r2SCAN run on tetragonal CoNiCuAl₃ (P4mm), Fe_Ni defect, site fraction 1/4 finished: energy of substitution = 0.90 eV
vdW-DF-cx run on Sr3Pt7Au2 (C2/m), Cd substituting for Au, 1 in 6 (remark: doubtful: it includes the strain energy of another functional's geometry) finished: energy of substitution = -0.14 eV
HSE06 run on pyrite iridium dioxide, Pd_Ir defect, site fraction 1/16 finished: energy of substitution = 1.32 eV
PBEsol run on rhombohedral Pd₅Sn (R32), Li_Pd defect (next to 10 Pd and 2 Sn), site fraction 1/20 finished: energy of substitution = -0.64 eV